DFT results

HfW3C2As2 (space group P3m1) | HSEsol+SOC | density of states within about 0.2 eV of the Fermi energy 0.366 states/eV per atom
NbO-type WN | DFT (PBEsol) | density of states within about 0.2 eV of the Fermi energy 0.285 states/eV per atom | VRH shear modulus G 238.4 GPa | E_VRH 590.2 GPa | C11 856.1 GPa | C12 134.7 GPa | C44 179.7 GPa; vs measured: WN (phase not stated): Young's modulus 390 GPa (single crystal)
Ba₂AuO₄ (barium gold oxide) (space group #139) | WC | density of states within about 0.2 eV of the Fermi energy 0.145 states/eV per atom
SrAu2Cd (space group R-3m) | HSE06 hybrid DFT | density of states within about 0.2 eV of the Fermi energy 0.379 states/eV per atom | mean magnitude of the group velocity on the Fermi surface 9.409 10⁵ m/s
Zr-Mo-Au compound Zr₂MoAu (space group #225) | WC | density of states within about 0.2 eV of the Fermi energy 0.798 states/eV per atom | mean magnitude of the group velocity on the Fermi surface 3.984 10⁵ m/s
Sn₂SiC (space group #156), +1% uniaxial strain parallel to [0001] | HSE06 hybrid DFT | density of states within about 0.2 eV of the Fermi energy 0.091 states/eV per atom | strain energy per atom 1.243 meV/atom | uniaxial normal stress (compression negative) 1.907 GPa
Sr-In compound Sr₂In (space group #139) | OFR2 | density of states within about 0.2 eV of the Fermi energy 0.764 states/eV per atom | mean magnitude of the group velocity on the Fermi surface 4.856 10⁵ m/s
MAX-phase Mo₂GaC, +1% biaxial strain parallel to (0001) | r²SCAN+rVV10 | density of states within about 0.2 eV of the Fermi energy 0.539 states/eV per atom | strain energy per atom 1.665 meV/atom | average in-plane stress (σ_xx + σ_yy)/2 (tensile > 0) 2.003 GPa
Mg-Nb-Pt compound MgNbPt₂ (space group #123) | DFT-LDA | density of states within about 0.2 eV of the Fermi energy 0.365 states/eV per atom | VRH shear modulus G 102.0 GPa | E_VRH 259.8 GPa | C11 364.8 GPa | C12 82.31 GPa | C13 143.2 GPa
Mo3S3Se2Te (space group P3m1) | r2SCAN meta-GGA | density of states within about 0.2 eV of the Fermi energy 0.392 states/eV per atom
LaOsSi3 (space group I4mm), -3% biaxial strain in the (001) plane | SCAN | density of states within about 0.2 eV of the Fermi energy 0.356 states/eV per atom | strain energy per atom 25.15 meV/atom | average in-plane stress (σ_xx + σ_yy)/2 (tensile > 0) -7.772 GPa
TiTaCo₂Si₂ (titanium tantalum cobalt silicide) (space group #38) | MS1 | density of states within about 0.2 eV of the Fermi energy 0.650 states/eV per atom
Co₂ZrGe₂ (cobalt zirconium germanide) (space group #139), -0.8% biaxial strain parallel to (110) | optB88-vdW | density of states within about 0.2 eV of the Fermi energy 0.651 states/eV per atom
Nb4InSiC2 (space group P-6m2), on the lattice of Nb4InGaC2 | DFT (PBEsol) | density of states within about 0.2 eV of the Fermi energy 0.457 states/eV per atom
1T-TiTe2 (space group P-3m1), +4.5% shear strain between [1-100] and [0001] | r²SCAN+D3(BJ) | density of states within about 0.2 eV of the Fermi energy 0.427 states/eV per atom | mean magnitude of the group velocity on the Fermi surface 4.005 10⁵ m/s | strain energy per atom 2.538 meV/atom | τ 0.642 GPa
Ge₅Sn (space group #119) | r2SCAN meta-GGA | density of states within about 0.2 eV of the Fermi energy 0.015 states/eV per atom